Simulation summary

## clean (110) surface of tantalum, surface Ta atom (bonded to 10 Ta, and to O of the adsorbate; 0.1 Å above the adsorbate-free surface's top heavy atom; one of 2 alike) beside intact adsorbed EtOH, adsorption density 0.81 nm⁻²
r2SCAN+rVV10 results
remark: at best metastable, as a reacted form is lower
shortest bond length Ta-Ta: 2.79 Å
longest bond length Ta-Ta: 3.39 Å
bond length Ta-O (to the adsorbate): 2.36 Å